First-principles data

## monoclinic Sr2AlGeP [P21/m, #11], (010) surface plane, 12.7 Å thick film
LDA results
IP: 3.18 eV

## orthorhombic Mo-Ir compound MoIr [Pmma, #51]
PBEsol results
DOS within ~0.4 eV of EF: 0.662 states/eV per atom